Computed values

Formula & Space group & System & Theory & Remark & Result \\
\hline
monoclinic zirconia & P2$_1$/c, No. 14 & point defect Ru$_{\mathrm{Zr}}$, net magnetization 2 μB (q = +2), 3 μB (q = +1) & HISS & the spin is unsure & mass-weighted lattice relaxation ΔQ between the +2 and +1 charge states 4.18 amu^½ Å; ΔR$_{max}$ between charge states +2 and +1 0.50 Å \\
O_i defect in amorphous Ga-Zn oxide, cation ratio Ga:Zn = 1:1 & - & site forming a peroxide in charge state 0, one O bonded to Ga (1.88 Å) and Zn (1.99 Å), the other to two Zn (1.98 and 1.98 Å), Fermi level at the CBM, relative to ½O$_2$ & DD-PBE0 & a learned potential made the glass; not checked against measurements, and a related check on crystals missed; one site in one model & formation energy in charge state 0 0.97 eV; formation energy in charge state -2 -2.05 eV \\
reaction cyclo[CH(SiCl3)CHCHCHCH]* → cyclo[CH(SiCl2)CHCHCHCH]* + Cl* on Si-terminated TiSi(210) (axes b < c < a) & - & - & harmonic transition-state theory on RPBE//rev-vdW-DF2 & the reactant is unbound in this method, so this means little & log10 of the forward rate coefficient in s⁻¹ at 200 °C -1.8; log10 of the forward rate coefficient in s⁻¹ at 300 °C 0.5; log10 of the forward rate coefficient in s⁻¹ at 400 °C 2.1 \\
gaseous RuH2(CO)4 & - & - & ωB97X-D3(BJ) & - & electric dipole moment 1.04 D \\